Computed values

Formula & Symmetry & Case & Functional & Result \\
\hline
FeCo$_{3}$Ni$_{3}$ & P6$_{3}$/m, no. 176 & (0001)-plane biaxial strain: -2.4% & PBEsol+DMFT & largest long-lived d-shell local moment in the paramagnetic state 2.165 μB; largest instantaneous d-shell moment m$_{inst}$ 2.539 μB \\
VNi$_{8}$ & I4/mmm, no. 139 & - & PBEsol+DMFT & largest long-lived d-shell local moment in the paramagnetic state 0.175 μB; largest instantaneous d-shell moment m$_{inst}$ 1.885 μB; quasiparticle mass renormalization 1.777 \\